Simulation summary

Within HISS, ZnAl$_2$GeN$_4$ in I$\bar{4}$2m is found to have a band gap calculated with HISS of 5.15 eV and a theoretical HISS minimum direct gap minus fundamental gap of 0.00 eV.
Within HISS, Al2CS in I-42d is found to have a band gap calculated with HISS of 2.98 eV and a theoretical HISS minimum direct gap minus fundamental gap of 0.00 eV.
Within HISS, ordered Ga$_{0.5}$Al$_{0.5}$N in P3m1 is found to have a band gap calculated with HISS of 5.11 eV and a theoretical HISS minimum direct gap minus fundamental gap of 0.00 eV.
Within HISS, Ga$_2$SnSe$_3$ in P6$_3$mc is found to have a band gap calculated with HISS of 1.59 eV and a theoretical HISS minimum direct gap minus fundamental gap of 0.30 eV.
Cd$_2$AsI in Pna2$_1$ was studied in HISS, where its band gap calculated with HISS equals 1.89 eV and its theoretical HISS minimum direct gap minus fundamental gap equals 0.00 eV.
Within HISS, BeSiO3 in R-3c is found to have a band gap calculated with HISS of 9.50 eV and a theoretical HISS minimum direct gap minus fundamental gap of 0.00 eV.
ZnSi$_4$C$_3$N$_2$ in Cmc2$_1$ was studied in HISS, where its band gap calculated with HISS equals 4.19 eV and its theoretical HISS minimum direct gap minus fundamental gap equals 0.69 eV.
Within HISS, wurtzite boron arsenide in P6$_3$mc is found to have a band gap calculated with HISS of 2.08 eV and a theoretical HISS minimum direct gap minus fundamental gap of 1.36 eV. As measured, BAs (zincblende, F-43m) has a band gap of 1.82 eV.